First-principles data

Crystal; Space group; Method; Energy of mixing from MgZnF4 and MgZnH4 in the P-421m structure [meV/atom]
Zn2Mg2HF7; Cm; PBE; -22.27